Relaxed structures from a DFT study of Pd at the (11-21)[1-100] symmetric tilt grain boundary in hcp Ru

They can include metastable forms and reference structures, such as a clean host or a free molecule. Learned potentials proposed many of the starting structures, and made any amorphous part.

A periodic cell (PdRu159), relaxed in r2SCAN with the first 28 atoms held:
160
Lattice="9.3673 0 0 -4.6836 8.9433 0 0 0 25.8807" pbc="T T T"
Ru 2.342 2.517 0
Ru 7.025 2.517 0
Ru 0 6.989 0
Ru 4.684 6.989 0
Ru 1.033 0.376 0.723
Ru 5.717 0.376 0.723
Ru -1.309 4.848 0.723
Ru 3.375 4.848 0.723
Ru 0.158 2.822 1.337
Ru 4.842 2.822 1.337
Ru -2.184 7.294 1.337
Ru 2.5 7.294 1.337
Ru 3.35 0.806 1.944
Ru 8.034 0.806 1.944
Ru 1.008 5.278 1.944
Ru 5.692 5.278 1.944
Ru 1.333 0.806 23.937
Ru 6.017 0.806 23.937
Ru -1.008 5.278 23.937
Ru 3.675 5.278 23.937
Ru -0.158 2.822 24.543
Ru 4.526 2.822 24.543
Ru -2.5 7.294 24.543
Ru 2.184 7.294 24.543
Ru 3.65 0.376 25.157
Ru 8.334 0.376 25.157
Ru 1.309 4.848 25.157
Ru 5.992 4.848 25.157
Ru 2.497 3.229 2.605
Ru 7.181 3.228 2.606
Ru 0.155 7.701 2.607
Ru 4.839 7.701 2.607
Ru 0.971 1.201 3.248
Ru 5.654 1.203 3.247
Ru -1.37 5.674 3.247
Ru 3.312 5.675 3.247
Ru 0.189 3.657 3.884
Ru 4.871 3.658 3.884
Ru -2.154 8.128 3.881
Ru 2.53 8.128 3.886
Ru 3.306 1.626 4.538
Ru 7.993 1.627 4.537
Ru 0.966 6.099 4.538
Ru 5.65 6.099 4.537
Ru 2.526 4.071 5.188
Ru 7.211 4.071 5.187
Ru 0.185 8.542 5.187
Ru 4.869 8.543 5.187
Ru 0.969 2.041 5.831
Ru 5.655 2.038 5.829
Ru -1.374 6.514 5.833
Ru 3.311 6.513 5.832
Ru 2.523 0.011 6.481
Ru 7.207 0.01 6.466
Ru 0.182 4.476 6.47
Ru 4.865 4.478 6.465
Ru 3.315 2.448 7.101
Ru 7.995 2.446 7.108
Ru 0.971 6.913 7.103
Ru 5.652 6.916 7.103
Ru 0.187 0.415 7.75
Ru 4.868 0.414 7.744
Ru 2.529 4.886 7.745
Ru -2.155 4.883 7.751
Ru 0.97 2.853 8.402
Ru 5.653 2.863 8.393
Ru -1.375 7.324 8.398
Ru 3.305 7.329 8.403
Ru 2.534 0.824 9.029
Ru 4.874 5.307 9.047
Ru 7.204 0.83 9.066
Ru 0.184 5.298 9.05
Ru -1.369 3.285 9.693
Ru 3.325 3.306 9.681
Ru 0.968 7.748 9.688
Ru -3.712 7.753 9.69
Ru 4.857 1.244 10.307
Ru 0.139 1.252 10.325
Ru -2.188 5.727 10.331
Ru 2.497 5.723 10.335
Ru 0.997 3.707 10.985
Ru 5.686 3.673 10.985
Ru -1.338 8.12 11.009
Ru 3.343 8.142 10.999
Pd 2.493 1.644 11.611
Ru 7.177 1.664 11.593
Ru 0.158 6.128 11.603
Ru 4.83 6.131 11.606
Ru -1.3 4.101 12.226
Ru 3.391 4.112 12.224
Ru -3.679 8.547 12.218
Ru 1.028 8.57 12.212
Ru 4.716 1.953 12.942
Ru -2.346 6.427 12.947
Ru 2.334 6.423 12.944
Ru -0.068 1.936 12.988
Ru 1.302 4.07 13.647
Ru 5.998 4.087 13.662
Ru 3.652 8.54 13.68
Ru -1.03 8.56 13.677
Ru 2.163 1.627 14.29
Ru 6.875 1.635 14.265
Ru -0.158 6.103 14.277
Ru 4.523 6.096 14.279
Ru 3.67 3.643 14.884
Ru -1.009 3.655 14.9
Ru -3.353 8.12 14.888
Ru 1.328 8.125 14.887
Ru 2.18 5.698 15.542
Ru -0.162 1.226 15.562
Ru 4.517 1.232 15.557
Ru -2.5 5.705 15.552
Ru 1.367 3.259 16.191
Ru 6.052 3.256 16.184
Ru -0.973 7.729 16.191
Ru 3.708 7.724 16.194
Ru 2.151 0.808 16.822
Ru 6.832 0.808 16.83
Ru -0.191 5.277 16.831
Ru 4.492 5.273 16.827
Ru -0.971 2.837 17.485
Ru 3.715 2.839 17.482
Ru -3.312 7.31 17.483
Ru 1.374 7.308 17.479
Ru -0.188 0.395 18.135
Ru 4.496 0.395 18.131
Ru -2.53 4.868 18.132
Ru 2.155 4.868 18.131
Ru 1.371 2.428 18.774
Ru 6.053 2.429 18.775
Ru -0.972 6.901 18.777
Ru 3.712 6.899 18.776
Ru -0.184 4.462 19.413
Ru 4.5 4.461 19.412
Ru -2.526 8.933 19.416
Ru 2.158 8.933 19.411
Ru -0.972 2.027 20.05
Ru 3.711 2.026 20.049
Ru -3.314 6.498 20.048
Ru 1.37 6.499 20.048
Ru 2.155 4.059 20.693
Ru 6.839 4.058 20.693
Ru -0.186 8.53 20.693
Ru 4.497 8.529 20.693
Ru 1.373 1.618 21.343
Ru 6.058 1.617 21.342
Ru -0.967 6.09 21.343
Ru 3.716 6.089 21.343
Ru -0.19 3.649 21.995
Ru 4.494 3.648 21.995
Ru -2.531 8.12 21.995
Ru 2.152 8.12 21.995
Ru 3.711 1.198 22.633
Ru 8.394 1.197 22.633
Ru 1.369 5.669 22.633
Ru 6.053 5.669 22.634
Ru 2.185 3.224 23.274
Ru 6.869 3.224 23.274
Ru -0.157 7.696 23.274
Ru 4.527 7.695 23.275

A periodic cell (PdRu159), relaxed in r2SCAN with the first 28 atoms held:
160
Lattice="9.3673 0 0 -4.6836 8.9433 0 0 0 25.8807" pbc="T T T"
Ru 2.342 2.517 0
Ru 7.025 2.517 0
Ru 0 6.989 0
Ru 4.684 6.989 0
Ru 1.033 0.376 0.723
Ru 5.717 0.376 0.723
Ru -1.309 4.848 0.723
Ru 3.375 4.848 0.723
Ru 0.158 2.822 1.337
Ru 4.842 2.822 1.337
Ru -2.184 7.294 1.337
Ru 2.5 7.294 1.337
Ru 3.35 0.806 1.944
Ru 8.034 0.806 1.944
Ru 1.008 5.278 1.944
Ru 5.692 5.278 1.944
Ru 1.333 0.806 23.937
Ru 6.017 0.806 23.937
Ru -1.008 5.278 23.937
Ru 3.675 5.278 23.937
Ru -0.158 2.822 24.543
Ru 4.526 2.822 24.543
Ru -2.5 7.294 24.543
Ru 2.184 7.294 24.543
Ru 3.65 0.376 25.157
Ru 8.334 0.376 25.157
Ru 1.309 4.848 25.157
Ru 5.992 4.848 25.157
Ru 2.497 3.225 2.606
Ru 7.179 3.226 2.606
Ru 0.155 7.697 2.607
Ru 4.839 7.697 2.607
Ru 0.971 1.198 3.248
Ru 5.654 1.198 3.249
Ru -1.371 5.669 3.247
Ru 3.313 5.669 3.248
Ru 0.187 3.649 3.886
Ru 4.872 3.652 3.884
Ru -2.154 8.123 3.884
Ru 2.529 8.122 3.884
Ru 3.308 1.619 4.539
Ru 7.992 1.618 4.532
Ru 0.966 6.09 4.537
Ru 5.651 6.091 4.537
Ru 2.526 4.061 5.188
Ru 7.212 4.059 5.188
Ru 0.185 8.531 5.188
Ru 4.867 8.533 5.187
Ru 0.969 2.029 5.831
Ru 5.652 2.028 5.83
Ru -1.373 6.5 5.833
Ru 3.31 6.5 5.832
Ru 7.209 -0.001 6.47
Ru 0.182 4.467 6.466
Ru 4.864 4.463 6.465
Ru -2.161 8.94 6.47
Ru 3.311 2.433 7.106
Ru 7.995 2.437 7.121
Ru 0.969 6.9 7.106
Ru 5.654 6.901 7.102
Ru 0.186 0.397 7.747
Ru 4.868 0.396 7.745
Ru -2.158 4.875 7.75
Ru 2.528 4.871 7.755
Ru 0.965 2.84 8.396
Ru 5.653 2.839 8.392
Ru -1.376 7.313 8.398
Ru 3.308 7.312 8.4
Ru 4.872 5.286 9.043
Ru 2.531 0.81 9.058
Ru 7.212 0.806 9.052
Ru 0.187 5.278 9.05
Ru -1.373 3.254 9.675
Ru 3.328 3.261 9.713
Ru -3.712 7.734 9.685
Ru 0.977 7.73 9.683
Ru 0.163 1.235 10.323
Ru 4.846 1.223 10.319
Ru -2.196 5.724 10.327
Ru 2.499 5.71 10.335
Ru 5.663 3.633 10.963
Ru 1.033 3.653 10.974
Ru -1.336 8.12 11.003
Ru 3.351 8.13 10.995
Ru 2.496 1.627 11.628
Ru 7.182 1.62 11.637
Ru 0.181 6.134 11.579
Ru 4.851 6.099 11.589
Pd -1.278 4.081 12.248
Ru 3.375 4.087 12.227
Ru -3.648 8.551 12.217
Ru 1.035 8.553 12.216
Ru 0.047 1.921 12.911
Ru 4.719 1.945 12.906
Ru -2.378 6.435 12.967
Ru 2.322 6.419 12.961
Ru 5.928 4.102 13.648
Ru 1.312 4.08 13.672
Ru -1.044 8.582 13.655
Ru 3.634 8.574 13.655
Ru 2.17 1.654 14.308
Ru 6.86 1.672 14.301
Ru -0.151 6.127 14.256
Ru 4.521 6.134 14.277
Ru -1 3.677 14.915
Ru 3.672 3.676 14.878
Ru -3.351 8.132 14.889
Ru 1.33 8.141 14.889
Ru -0.155 1.244 15.548
Ru 4.532 1.249 15.546
Ru -2.501 5.719 15.548
Ru 2.177 5.722 15.555
Ru 1.36 3.275 16.203
Ru 6.048 3.28 16.196
Ru -0.974 7.75 16.181
Ru 3.707 7.752 16.188
Ru 2.15 0.822 16.834
Ru 6.833 0.825 16.83
Ru -0.191 5.303 16.833
Ru 4.491 5.295 16.825
Ru -0.969 2.86 17.473
Ru 3.716 2.856 17.481
Ru -3.311 7.322 17.48
Ru 1.372 7.324 17.482
Ru -0.188 0.413 18.129
Ru 4.496 0.411 18.128
Ru -2.53 4.883 18.134
Ru 2.156 4.882 18.135
Ru 1.371 2.442 18.777
Ru 6.054 2.442 18.774
Ru -0.972 6.916 18.776
Ru 3.713 6.915 18.776
Ru 2.158 0.002 19.413
Ru 6.842 0.003 19.414
Ru -0.185 4.474 19.411
Ru 4.5 4.474 19.412
Ru 3.711 2.037 20.047
Ru -3.315 6.509 20.049
Ru 1.369 6.51 20.049
Ru -0.972 2.036 20.052
Ru 2.155 4.068 20.693
Ru 6.839 4.067 20.693
Ru -0.187 8.54 20.693
Ru 4.497 8.539 20.693
Ru 1.374 1.625 21.342
Ru 6.057 1.626 21.343
Ru -0.968 6.098 21.343
Ru 3.715 6.097 21.342
Ru -0.189 3.655 21.996
Ru 4.493 3.654 21.995
Ru -2.532 8.127 21.995
Ru 2.152 8.127 21.995
Ru 3.711 1.202 22.634
Ru 8.395 1.202 22.632
Ru 1.37 5.674 22.633
Ru 6.053 5.673 22.633
Ru 2.184 3.227 23.274
Ru 6.868 3.228 23.274
Ru -0.158 7.699 23.274
Ru 4.526 7.698 23.274

A periodic cell (PdRu159), relaxed in r2SCAN with the first 28 atoms held:
160
Lattice="9.3673 0 0 -4.6836 8.9433 0 0 0 25.8807" pbc="T T T"
Ru 2.342 2.517 0
Ru 7.025 2.517 0
Ru 0 6.989 0
Ru 4.684 6.989 0
Ru 1.033 0.376 0.723
Ru 5.717 0.376 0.723
Ru -1.309 4.848 0.723
Ru 3.375 4.848 0.723
Ru 0.158 2.822 1.337
Ru 4.842 2.822 1.337
Ru -2.184 7.294 1.337
Ru 2.5 7.294 1.337
Ru 3.35 0.806 1.944
Ru 8.034 0.806 1.944
Ru 1.008 5.278 1.944
Ru 5.692 5.278 1.944
Ru 1.333 0.806 23.937
Ru 6.017 0.806 23.937
Ru -1.008 5.278 23.937
Ru 3.675 5.278 23.937
Ru -0.158 2.822 24.543
Ru 4.526 2.822 24.543
Ru -2.5 7.294 24.543
Ru 2.184 7.294 24.543
Ru 3.65 0.376 25.157
Ru 8.334 0.376 25.157
Ru 1.309 4.848 25.157
Ru 5.992 4.848 25.157
Ru 2.497 3.227 2.606
Ru 7.18 3.227 2.606
Ru 0.155 7.698 2.606
Ru 4.839 7.698 2.607
Ru 0.972 1.2 3.247
Ru 5.655 1.199 3.248
Ru -1.37 5.671 3.247
Ru 3.313 5.671 3.248
Ru 0.189 3.653 3.884
Ru 4.872 3.653 3.885
Ru -2.153 8.124 3.886
Ru 2.531 8.125 3.885
Ru 3.309 1.622 4.537
Ru 7.993 1.621 4.538
Ru 0.968 6.094 4.537
Ru 5.652 6.093 4.537
Ru 2.527 4.064 5.187
Ru 7.212 4.064 5.187
Ru 0.186 8.535 5.189
Ru 4.87 8.534 5.183
Ru 0.97 2.031 5.831
Ru 5.655 2.032 5.832
Ru -1.371 6.504 5.832
Ru 3.313 6.505 5.831
Ru 7.21 0 6.469
Ru 0.183 4.472 6.468
Ru 4.867 4.471 6.468
Ru -2.158 8.942 6.467
Ru 3.315 2.433 7.103
Ru 7.997 2.438 7.103
Ru 0.973 6.908 7.105
Ru 5.655 6.911 7.105
Ru 4.873 0.406 7.75
Ru 2.529 4.874 7.746
Ru 0.189 0.409 7.761
Ru -2.155 4.875 7.75
Ru 5.652 2.846 8.402
Ru 0.971 2.852 8.394
Ru -1.372 7.316 8.397
Ru 3.311 7.316 8.399
Ru 2.531 0.814 9.046
Ru 7.22 0.817 9.048
Ru 4.875 5.289 9.049
Ru 0.19 5.292 9.052
Ru -1.364 3.268 9.691
Ru 3.317 3.269 9.686
Ru -3.707 7.735 9.692
Ru 0.977 7.742 9.696
Ru 0.166 1.239 10.305
Ru 4.837 1.242 10.347
Ru -2.183 5.707 10.33
Ru 2.497 5.714 10.327
Ru 1.02 3.675 10.985
Ru 5.689 3.67 10.99
Ru -1.329 8.124 10.985
Ru 3.349 8.14 10.989
Ru 2.525 1.624 11.587
Ru 7.15 1.654 11.589
Ru 0.171 6.111 11.61
Ru 4.836 6.113 11.601
Ru -1.321 4.105 12.216
Ru 3.369 4.087 12.209
Ru -3.646 8.545 12.229
Ru 1.048 8.562 12.237
Pd -0.001 1.937 12.939
Ru 4.684 1.955 12.939
Ru -2.357 6.421 12.942
Ru 2.358 6.421 12.934
Ru -1.053 8.563 13.643
Ru 1.315 4.107 13.663
Ru 5.992 4.089 13.671
Ru 3.641 8.546 13.651
Ru 6.837 1.625 14.294
Ru 2.214 1.656 14.292
Ru -0.177 6.113 14.273
Ru 4.526 6.115 14.281
Ru -1.023 3.676 14.895
Ru 3.676 3.671 14.89
Ru -3.352 8.142 14.891
Ru 1.327 8.126 14.895
Ru 4.528 1.242 15.533
Ru -0.168 1.239 15.576
Ru -2.499 5.714 15.553
Ru 2.181 5.707 15.55
Ru 1.362 3.27 16.19
Ru 6.048 3.271 16.195
Ru -0.98 7.744 16.186
Ru 3.704 7.737 16.189
Ru 2.144 0.817 16.832
Ru 6.834 0.814 16.834
Ru -0.193 5.291 16.828
Ru 4.489 5.289 16.831
Ru 3.712 2.846 17.478
Ru -0.974 2.853 17.486
Ru -3.314 7.317 17.481
Ru 1.369 7.317 17.483
Ru -0.191 0.41 18.12
Ru 4.493 0.406 18.131
Ru -2.531 4.875 18.134
Ru 2.154 4.876 18.129
Ru 1.369 2.439 18.777
Ru 6.05 2.435 18.777
Ru -0.975 6.91 18.775
Ru 3.71 6.913 18.776
Ru -0.185 4.471 19.412
Ru 4.498 4.469 19.412
Ru -2.528 8.942 19.411
Ru 2.156 8.941 19.413
Ru -0.972 2.033 20.048
Ru 3.709 2.034 20.048
Ru -3.316 6.507 20.049
Ru 1.369 6.505 20.048
Ru 2.153 4.065 20.694
Ru 6.838 4.065 20.693
Ru -0.188 8.536 20.692
Ru 4.495 8.535 20.698
Ru 1.372 1.622 21.342
Ru 6.057 1.623 21.343
Ru -0.969 6.095 21.343
Ru 3.714 6.093 21.343
Ru -0.191 3.652 21.996
Ru 4.493 3.652 21.995
Ru -2.532 8.125 21.995
Ru 2.151 8.124 21.994
Ru 3.711 1.2 22.633
Ru 8.393 1.201 22.634
Ru 1.368 5.672 22.634
Ru 6.053 5.672 22.633
Ru 2.184 3.226 23.274
Ru 6.867 3.226 23.274
Ru -0.158 7.698 23.274
Ru 4.526 7.698 23.273

A periodic cell (PdRu159), relaxed in r2SCAN with the first 28 atoms held:
160
Lattice="9.3673 0 0 -4.6836 8.9433 0 0 0 25.8807" pbc="T T T"
Ru 2.342 2.517 0
Ru 7.025 2.517 0
Ru 0 6.989 0
Ru 4.684 6.989 0
Ru 1.033 0.376 0.723
Ru 5.717 0.376 0.723
Ru -1.309 4.848 0.723
Ru 3.375 4.848 0.723
Ru 0.158 2.822 1.337
Ru 4.842 2.822 1.337
Ru -2.184 7.294 1.337
Ru 2.5 7.294 1.337
Ru 3.35 0.806 1.944
Ru 8.034 0.806 1.944
Ru 1.008 5.278 1.944
Ru 5.692 5.278 1.944
Ru 1.333 0.806 23.937
Ru 6.017 0.806 23.937
Ru -1.008 5.278 23.937
Ru 3.675 5.278 23.937
Ru -0.158 2.822 24.543
Ru 4.526 2.822 24.543
Ru -2.5 7.294 24.543
Ru 2.184 7.294 24.543
Ru 3.65 0.376 25.157
Ru 8.334 0.376 25.157
Ru 1.309 4.848 25.157
Ru 5.992 4.848 25.157
Ru 2.497 3.23 2.606
Ru 7.182 3.231 2.605
Ru 0.156 7.704 2.605
Ru 4.839 7.702 2.606
Ru 0.971 1.205 3.245
Ru 5.655 1.205 3.248
Ru -1.371 5.678 3.247
Ru 3.313 5.677 3.247
Ru 0.19 3.66 3.886
Ru 4.872 3.661 3.885
Ru -2.154 8.134 3.885
Ru 2.532 8.133 3.886
Ru 3.308 1.633 4.537
Ru 7.992 1.633 4.537
Ru 0.967 6.104 4.537
Ru 5.65 6.104 4.536
Ru 2.528 4.078 5.188
Ru 7.21 4.075 5.186
Ru 0.186 8.549 5.188
Ru 4.87 8.55 5.188
Ru 0.971 2.049 5.844
Ru 5.655 2.049 5.831
Ru -1.371 6.517 5.83
Ru 3.311 6.516 5.835
Ru 2.525 0.015 6.466
Ru 7.208 0.012 6.465
Ru 0.181 4.49 6.463
Ru 4.867 4.488 6.469
Ru 3.313 2.455 7.104
Ru 7.998 2.455 7.101
Ru 0.97 6.926 7.1
Ru 5.654 6.923 7.106
Ru -2.157 4.9 7.745
Ru 0.187 0.421 7.751
Ru 4.873 0.424 7.751
Ru 2.527 4.891 7.754
Ru 0.965 2.864 8.382
Ru 5.656 2.869 8.413
Ru -1.376 7.344 8.397
Ru 3.312 7.337 8.401
Ru 7.219 0.838 9.05
Ru 0.186 5.338 9.038
Ru 2.535 0.84 9.052
Ru 4.877 5.316 9.053
Ru -1.371 3.293 9.671
Ru 3.339 3.293 9.689
Ru -3.704 7.768 9.687
Ru 0.977 7.769 9.69
Ru 0.153 1.235 10.335
Ru 4.84 1.26 10.336
Ru -2.183 5.739 10.33
Ru 2.505 5.765 10.331
Pd 1.007 3.681 11.006
Ru 5.697 3.688 10.989
Ru -1.333 8.158 10.999
Ru 3.349 8.154 10.999
Ru 2.546 1.641 11.592
Ru 7.206 1.673 11.577
Ru 0.146 6.172 11.586
Ru 4.854 6.152 11.589
Ru -1.305 4.116 12.247
Ru -3.639 8.602 12.236
Ru 1.05 8.591 12.228
Ru 3.45 4.123 12.262
Ru -0.072 1.944 13.008
Ru 4.652 1.943 12.976
Ru -2.373 6.432 12.958
Ru 2.312 6.414 12.952
Ru 5.975 4.076 13.641
Ru 1.338 4.05 13.674
Ru -1.027 8.538 13.668
Ru 3.643 8.533 13.669
Ru 2.18 1.604 14.26
Ru 6.875 1.621 14.26
Ru -0.153 6.076 14.257
Ru 4.518 6.089 14.275
Ru -1.003 3.642 14.903
Ru 3.673 3.63 14.906
Ru -3.357 8.109 14.892
Ru 1.327 8.11 14.888
Ru -2.508 5.689 15.543
Ru 2.175 5.686 15.549
Ru -0.168 1.215 15.555
Ru 4.516 1.213 15.56
Ru 1.365 3.243 16.181
Ru 6.052 3.245 16.183
Ru -0.975 7.708 16.184
Ru 3.708 7.712 16.192
Ru 2.151 0.794 16.83
Ru 6.832 0.793 16.828
Ru -0.193 5.267 16.832
Ru 4.493 5.263 16.831
Ru -0.969 2.825 17.483
Ru 3.715 2.825 17.486
Ru -3.312 7.298 17.482
Ru 1.371 7.298 17.481
Ru -0.187 0.384 18.136
Ru 4.495 0.383 18.132
Ru -2.53 4.857 18.131
Ru 2.154 4.856 18.13
Ru 1.369 2.419 18.777
Ru 6.052 2.419 18.773
Ru -0.974 6.89 18.776
Ru 3.711 6.89 18.776
Ru -0.184 4.453 19.411
Ru 4.499 4.454 19.412
Ru -2.527 8.925 19.411
Ru 2.157 8.926 19.41
Ru -0.973 2.02 20.048
Ru 3.711 2.019 20.049
Ru -3.315 6.491 20.048
Ru 1.369 6.492 20.048
Ru 2.155 4.052 20.693
Ru 6.838 4.052 20.692
Ru -0.187 8.523 20.693
Ru 4.496 8.523 20.694
Ru 1.374 1.612 21.343
Ru 6.057 1.612 21.343
Ru -0.968 6.084 21.342
Ru 3.715 6.084 21.343
Ru -0.19 3.645 21.995
Ru 4.494 3.644 21.995
Ru -2.531 8.116 21.995
Ru 2.152 8.116 21.995
Ru 3.71 1.194 22.634
Ru 8.393 1.194 22.633
Ru 1.368 5.665 22.633
Ru 6.052 5.665 22.633
Ru 2.185 3.222 23.274
Ru 6.868 3.222 23.274
Ru -0.157 7.694 23.273
Ru 4.526 7.694 23.273

A periodic cell (PdRu159), relaxed in r2SCAN with the first 28 atoms held:
160
Lattice="9.3673 0 0 -4.6836 8.9433 0 0 0 25.8807" pbc="T T T"
Ru 2.342 2.517 0
Ru 7.025 2.517 0
Ru 0 6.989 0
Ru 4.684 6.989 0
Ru 1.033 0.376 0.723
Ru 5.717 0.376 0.723
Ru -1.309 4.848 0.723
Ru 3.375 4.848 0.723
Ru 0.158 2.822 1.337
Ru 4.842 2.822 1.337
Ru -2.184 7.294 1.337
Ru 2.5 7.294 1.337
Ru 3.35 0.806 1.944
Ru 8.034 0.806 1.944
Ru 1.008 5.278 1.944
Ru 5.692 5.278 1.944
Ru 1.333 0.806 23.937
Ru 6.017 0.806 23.937
Ru -1.008 5.278 23.937
Ru 3.675 5.278 23.937
Ru -0.158 2.822 24.543
Ru 4.526 2.822 24.543
Ru -2.5 7.294 24.543
Ru 2.184 7.294 24.543
Ru 3.65 0.376 25.157
Ru 8.334 0.376 25.157
Ru 1.309 4.848 25.157
Ru 5.992 4.848 25.157
Ru 2.497 3.227 2.607
Ru 7.181 3.228 2.606
Ru 0.155 7.698 2.607
Ru 4.838 7.698 2.603
Ru 0.97 1.199 3.248
Ru 5.656 1.2 3.247
Ru -1.371 5.672 3.248
Ru 3.313 5.672 3.248
Ru 0.189 3.653 3.885
Ru 4.872 3.654 3.884
Ru -2.153 8.125 3.885
Ru 2.532 8.127 3.885
Ru 3.31 1.62 4.535
Ru 7.992 1.624 4.537
Ru 0.967 6.096 4.537
Ru 5.65 6.097 4.538
Ru 2.527 4.064 5.186
Ru 7.212 4.064 5.188
Ru 0.185 8.54 5.189
Ru 4.87 8.539 5.2
Ru 0.971 2.036 5.83
Ru 5.654 2.035 5.833
Ru -1.371 6.501 5.831
Ru 3.312 6.506 5.833
Ru 2.523 0.002 6.466
Ru 7.208 0.003 6.465
Ru 0.183 4.473 6.465
Ru 4.867 4.469 6.471
Ru 3.315 2.439 7.102
Ru 7.996 2.433 7.109
Ru 0.971 6.91 7.108
Ru 5.656 6.908 7.106
Ru 0.189 0.401 7.736
Ru -2.158 4.878 7.747
Ru 2.531 4.881 7.746
Ru 4.87 0.406 7.762
Ru 0.975 2.877 8.381
Ru 5.648 2.852 8.4
Ru -1.371 7.317 8.397
Ru 3.309 7.319 8.402
Ru 2.541 0.814 9.036
Ru 7.197 0.818 9.049
Ru 4.869 5.29 9.049
Ru 0.192 5.287 9.056
Ru -1.381 3.305 9.682
Ru 3.306 3.268 9.69
Ru -3.707 7.713 9.704
Ru 0.974 7.737 9.696
Pd 0.159 1.25 10.334
Ru 4.833 1.242 10.332
Ru -2.187 5.715 10.328
Ru 2.502 5.712 10.336
Ru 1.025 3.696 11
Ru 5.686 3.67 10.988
Ru -1.339 8.126 10.991
Ru 3.337 8.099 11.011
Ru 2.526 1.631 11.621
Ru 7.142 1.659 11.613
Ru 0.158 6.121 11.61
Ru 4.847 6.117 11.616
Ru -1.309 4.098 12.215
Ru 3.378 4.088 12.221
Ru 1.038 8.558 12.225
Ru -3.63 8.564 12.254
Ru 4.722 1.952 12.905
Ru -2.336 6.428 12.945
Ru 2.349 6.421 12.936
Ru -0.068 1.946 12.986
Ru 1.294 4.088 13.65
Ru 5.987 4.096 13.661
Ru -1.043 8.576 13.655
Ru 3.631 8.553 13.668
Ru 2.154 1.643 14.281
Ru 6.87 1.645 14.294
Ru -0.165 6.118 14.282
Ru 4.52 6.114 14.286
Ru -1.011 3.664 14.897
Ru 3.669 3.656 14.879
Ru -3.354 8.129 14.886
Ru 1.325 8.134 14.89
Ru -0.155 1.243 15.546
Ru 2.182 5.709 15.544
Ru 4.516 1.242 15.55
Ru -2.499 5.713 15.554
Ru 1.366 3.271 16.192
Ru 6.045 3.268 16.188
Ru -0.979 7.741 16.19
Ru 3.705 7.739 16.194
Ru 2.146 0.813 16.825
Ru 6.825 0.815 16.831
Ru -0.193 5.289 16.831
Ru 4.489 5.285 16.828
Ru -0.971 2.844 17.48
Ru 3.711 2.847 17.482
Ru -3.316 7.316 17.484
Ru 1.371 7.316 17.48
Ru -0.19 0.402 18.137
Ru 4.494 0.404 18.128
Ru -2.531 4.875 18.131
Ru 2.153 4.874 18.131
Ru 1.367 2.436 18.775
Ru 6.052 2.436 18.776
Ru -0.974 6.909 18.776
Ru 3.71 6.907 18.776
Ru -0.186 4.469 19.412
Ru 4.499 4.468 19.412
Ru -2.528 8.94 19.412
Ru 2.156 8.94 19.411
Ru -0.975 2.033 20.049
Ru 3.71 2.032 20.047
Ru -3.315 6.504 20.049
Ru 1.368 6.505 20.048
Ru 2.154 4.064 20.693
Ru 6.837 4.064 20.693
Ru -0.188 8.536 20.693
Ru 4.495 8.535 20.693
Ru 1.373 1.622 21.342
Ru 6.056 1.622 21.342
Ru -0.969 6.094 21.343
Ru 3.714 6.093 21.343
Ru -0.191 3.652 21.995
Ru 4.493 3.652 21.994
Ru -2.532 8.124 21.994
Ru 2.151 8.123 21.995
Ru 3.71 1.2 22.633
Ru 8.394 1.2 22.634
Ru 1.369 5.671 22.633
Ru 6.052 5.672 22.633
Ru 2.184 3.226 23.274
Ru 6.867 3.226 23.274
Ru -0.158 7.697 23.274
Ru 4.525 7.698 23.274
